Task: estimate the r2SCAN on r2SCAN+rVV10 geometries result for an I atom (bonded to Hf, and to Ti of the surface; one of 3 alike) of intact adsorbed HfI4 on hydroxylated anatase TiO2(001), with 4.7 terminal OH per nm² (coverage 0.78 per nm²) (remark: the real surface's full reconstruction is left out).
Answer: Bader charge of I (ground state) -0.57 e, Bader charge of I (with the core hole, counting its charge) 0.06 e, adsorbate's gain of Bader electrons with the core hole (which overstates the charge transfer) 0.24 and range of the initial-state I 3d5/2 shifts over the like atoms (highest less lowest) 0.16 eV

Q: What does r2SCAN meta-GGA give for iodine trapped by the aluminum vacancy in nickel monoaluminide (space group Pm-3m, no. 221) (iodine with 8 Ni and 6 Al in its coordination shell)?
A: The Bader charge of I is -0.38 e and the Bader volume of I is 19.8 Å³.